Calculations on Y4Zr4Pb3Sb (I4mm) with DFT-PBEsol (remark: doubtful) yield an energy of mixing from YZrPb and YZrSb in the P4/nmm structure of 0.481 meV/atom.

Calculations on Y2Zr2PbSb (Imma) with DFT-r2SCAN (remark: doubtful) yield an energy of mixing from YZrPb and YZrSb in the P4/nmm structure of -2.505 meV/atom.